First-principles data

compound & symmetry & functional & average electron effective mass [mₑ] \\
\hline
Ca2GaSe4 & P21/c & rev-vdW-DF2 & 0.47 \\